Simulation summary

We ran optB86b-vdW on r2SCAN geometries on silicon replacing carbon in V2AlC (P63/mmc) (remark: not checked against measurements) and found that its defect formation energy of dissolved Si, carbon chemical potential from diamond, Si from its bulk is 3.97 eV.
We ran transition-state theory on optB88-vdW//r2SCAN+rVV10 on the reaction PhNMe2 → C8H10N* + H* (by C-H scission, with the H going to the surface's N; PhNMe2 = N,N-dimethylaniline) on bare TiN(100) (1.16 nm² cell, gas at 10 Pa) (remark: r2SCAN+rVV10 missed its lab check on sticking probabilities; with estimated vibrations) and found that its log10(k/s⁻¹) from the adsorbed state at 250 °C is -0.5.
We ran r2SCAN on r2SCAN+rVV10 geometries on a surface Si atom (bonded to 3 O, and to O of the adsorbate; 1.5 Å below the adsorbate-free surface's top heavy atom) beside reacted acetone (turned into C4H9O (with CH3 from the slab, on Si)) on non-crystalline SiO2 carrying 4.1 Si-CH3 terminations per nm² of surface (coverage 0.69 per nm²) (remark: one small patch, and a learned potential made the glass; other products may be lower) and found that its ground-state Bader charge of Si is 3.21 e and its QTAIM charge of Si in the presence of the core hole, including the hole's charge is 3.44 e.
We ran r2SCAN+rVV10 on a slab model of the orthorhombic Pca21 HfO2 (100) surface (free-standing, 8 cation layers) (polar axis c, with 2 × (O replaced by 2 F) on each face per 25 Å² cell) (remark: the same calculation in HSE06 missed its lab check; the k-mesh can miss a band edge) and found that its ionisation energy from the bulk band edge (mean of both faces) is 9.46 eV.
When the reaction Ir(acac)* → Ir(CH3C(O)CHC(CH2)O)* + H* on Si-terminated IrSi(011) (axes b < a < c) (acac: acetylacetonate) is calculated with RPBE//rev-vdW-DF2 (remark: this method puts whole depositions too far uphill), the ΔE_rxn (species adsorbed separately) is 0.12 eV.
When an isolated pair of neutral Te and Pb atoms (lowest electronic state found, relative to the separate atoms) is calculated with scalar-relativistic MP2 (remark: not checked against measurements; lacks spin-orbit coupling, which matters here), the interaction energy ΔE_int at 2 Å is 1.543 eV, the interaction energy ΔE_int at 2.2 Å is -2.217 eV and the interaction energy ΔE_int at 2.4 Å is -3.683 eV.
We ran B2GP-PLYP-D3(BJ)//ωB97X-D3(BJ) on the gas-phase dissociative electron attachment e⁻ + WF3(OH) → WF2(OH) + F⁻ (remark: not checked against measurements; a ground state's spin is unsure) and found that its reaction threshold energy from thermochemistry at 0 K is 2.20 eV.
When atomic Cl adsorbed on bare Cu(100) (coverage 0.99 per nm²) is calculated with vdW-DF2, the length of the shortest adsorbate-to-surface Cl-Cu bond is 2.62 Å.
When the etch step *IrCl3 + *Cl → IrCl4(g) (the Ir is an adatom, and takes Cl from the terrace) on Ir(111) with 5.9 Cl/nm² on the terrace (1.02 nm² cell) is calculated with RPBE//r2SCAN+rVV10 (remark: not checked against measurements), the reaction energy with the products still adsorbed is 0.58 eV and the E_rxn to the adsorbed product (lowest-energy configuration found) is 0.30 eV.
When Al(CH3)I* → AlI* + CH3* on Mo(321) is calculated with harmonic transition-state theory on RPBE//rev-vdW-DF2 (remark: no saddle, as the path falls straight to the products; a reactant or product has no intact minimum), the log₁₀(k_−1/s⁻¹), reverse step, per site with θ = 1 for each reacting adsorbate, T = 300 °C is 2.6.
When a 2-atom Ru cluster on Si(100)-(2×1):Cl with one Cl on each dimer atom (lowest form found, including any reaction with the surface) is calculated with HSE06+D3(BJ)//r2SCAN+rVV10 (remark: the same calculation in r2SCAN+rVV10 missed its lab check; an atom lies within the surface; may include a change of the surface itself; includes the cost of raising sunken adatoms to the surface; it reacts with the surface, and a lower structure may well be missing; the program warned about an electronic state), the energy released per atom when isolated adatoms aggregate into the cluster (positive if exothermic) is 0.48 eV.
When the antiphase boundary with (110) as its boundary plane in InP (F-43m) (after sliding sideways from the ideal structure, under 2% tensile biaxial strain in the plane) is calculated with r2SCAN meta-GGA (remark: not checked against measurements), the fault energy per unit area is 443 mJ/m².
When the P21/c monoclinic phase of HfO2 with Fe dopants at 12.5% of cation sites and charge-neutralizing O vacancies at 3.12% of sites (stress-free, one quasi-random Hf28Fe4O62 cell) is calculated with r2SCAN+rVV10 (remark: not checked against measurements), the total energy difference with respect to the polar Pca2_1 polymorph is -43.0 meV per formula unit.
When an N atom (bonded to 1 Al at 2.02 Å, 4 Ti at 2.14 to 2.23 Å and 1 Hf at 2.33 Å; bonded to the added Al; in the electrode's outer plane against the amorphous HfO2) at Al on Ti's site (in the electrode's outer plane against the amorphous HfO2) in a stack of amorphous HfO2 and amorphous SiO2 between TiN(001) electrodes with 1.7 more O per nm² is calculated with r2SCAN meta-GGA (remark: one small model of the interface), the ground-state Bader charge of N is -1.95 e.
When the gas-phase dissociative ionization e⁻ + dmae → CH2NMe2⁺ + HCHO + 2 e⁻ (parent molecule: 2-dimethylaminoethoxyl radical) is calculated with CCSD(T)//ωB97X-D3(BJ) (remark: not checked against measurements), the reaction threshold energy from thermochemistry at 0 K is 5.58 eV.
We ran ωB97M-V//ωB97X-D3(BJ) on the loss of O⁻ from TaO(NH2) on gas-phase electron attachment to leave neutral Ta(NH2) (remark: not checked against measurements; spin-contaminated) and found that its reaction threshold energy from thermochemistry at 0 K is 6.39 eV.
When an O atom (bonded to 1 In and 3 Zn; 3.08 Å from the defect) at an O vacancy holding one H (charge +1; as H on metal; the missing O was bonded to 2 In and 2 Zn; nearest metals Zn at 1.8 Å, In at 2.2 Å, In at 2.4 Å, Zn at 2.6 Å and Zn at 3.0 Å) in amorphous In-Zn-O with In:Zn = 1:3 is calculated with r2SCAN meta-GGA (remark: not checked against measurements; a learned potential made the glass; without the cell's charged background, about 0.2 eV higher per unit of positive charge; with the core hole its sign may differ), the initial-state O 1s core-level binding energy shift relative to the O average in the defect-free film is 0.17 eV and the O 1s binding energy shift without final-state effects, relative to the same atom in the absence of the defect is 0.19 eV.
When the surface step SiH3OC(CH3)(CHC(CH3)(O))* → SiH2OC(CH3)(CHC(CH3)(O))* + H* on the Rh(211) surface is calculated with optB88-vdW//rev-vdW-DF2 (remark: the same calculation in rev-vdW-DF2 missed its lab check; it probably has a faster way to split; the saddle is mainly another motion than the bond's breaking), the apparent activation energy relative to the gas-phase reactant is -2.31 eV.
We ran B2GP-PLYP-D3(BJ)//ωB97X-D3(BJ) on the gas-phase dissociation ZnCl(OEt) → ZnCl + OEt (remark: not checked against measurements; a structure keeps a stray imaginary mode) and found that its dissociation energy at 0 K is 3.52 eV.
When NdScO3 (perovskite) (stress-free, space group Pnma, pseudocubic axes a ≤ b ≤ c, single domain at 0 K and fixed strain) is calculated with DFT-LDA, the smallest principal component of the static permittivity tensor is 21.9, the median eigenvalue of the static permittivity tensor εs is 23.6 and the static dielectric constant εs (largest principal component) is 25.6.
We ran r2SCAN+rVV10 on Gd-doped wurtzite Ga0.75Sc0.25N with Gd on 16.7% of cation sites (stress-free, one quasi-random Ga28Sc12Gd8N48 cell, uniform polarization reversal through the layered hexagonal structure) and found that its spontaneous polarization Ps (half the switched charge along c) is 104.4 μC/cm2, its mean anion shift relative to the cation sublattice is 1.121 Å and its path-averaged effective charge of an anion is -3.03 e.
When arsenic replacing magnesium in rutile MgF2 (with the pure elements as reservoirs) is calculated with r2SCAN with HSE06 band edges (remark: not checked against measurements), the formation energy with the Fermi level at midgap is 7.38 eV and the lowest-formation-energy charge state at midgap is 1 e.
We ran PBEsol ΔSCF on r2SCAN geometries on the lithium–sulfur complex (Li_{Zn}–S_{O}) in ZnO (charge -1, atom: Zn with 3 O at 1.97 to 1.98 Å and 1 S at 2.23 Å, 2.2 Å from the defect) (remark: such values missed their lab check, which had only other elements) and found that its Zn 2p BE shift vs. pristine crystal is -0.32 eV.
We ran ωB97M-V//ωB97X-D3(BJ) on the gas-phase dissociative electron attachment e⁻ + TiCl(NMe2) → TiCl + NMe2⁻ (remark: not checked against measurements) and found that its reaction threshold energy from thermochemistry at 0 K is 3.03 eV.